DFT results

| crystal | symmetry | case | functional | lowest q = 0 optical phonon frequency ν_opt (minus sign if imaginary) [cm-1] |
|---|---|---|---|---|
| alpha-GeTe | R3m | +2.25% shear strain between [0001] and [1-100] | HSE06 hybrid DFT | 103.5 |
| CaF2Sr | No. 166 | - | vdW-DF3-opt2 | 113.3 |
| Ag2CdSiSeTe3 | Cm | - | PET-OMat-S (machine-learned potential) | 29.29 |
| Al3Rh2W | No. 123 | - | DFT (PBEsol) | 107.2 |